Simulation summary

Formula; Space group; Method; VB1–VB2 splitting [eV]
RbLiAg2Cl4; I222; r2SCAN+rVV10; 1.48
FrTlBr2; R-3m; r2SCAN+rVV10; 0.74
Ba2PrSbO6; Fm-3m; r²SCAN; 0.00
BaCuScTeSe2; Cmcm; r2SCAN+rVV10; 0.12